First-principles data

crystal & space group & experiment & theory & remark & ΔH$_{f}$ [eV per atom] \\
\hline
monoclinic Sr$_{3}$Si$_{2}$As$_{4}$ & No. 15 & - & PBEsol & - & -0.8 \\
rock-salt TiN & Fm-3m & formation enthalpy -336.6 kJ/mol, or -1.744 eV/atom (NaCl type) & PBE & - & -1.7 \\
HfWN2 & P-6 & - & LAK & - & -1.1 \\
monoclinic In$_{3}$Cu$_{5}$O$_{4}$ & No. 12 & - & LDA & doubtful: it includes the strain energy of another functional's geometry & -0.5 \\
rhombohedral Y$_{2}$PbTiO$_{6}$ & No. 155 & - & PBEsol & - & -2.7 \\
SrCaF4 & P4/mmm & - & WC & - & -3.9 \\
chalcopyrite ZnSiSb$_{2}$ & - & - & revPBE+D3 & doubtful: it includes the strain energy of another functional's geometry & 0.1 \\
BaPb3 & Pm-3m & BaPb3 (R-3m): formation enthalpy -42 kcal/mol (298 K) & SevenNet-0 (machine-learned potential) & - & -0.4 \\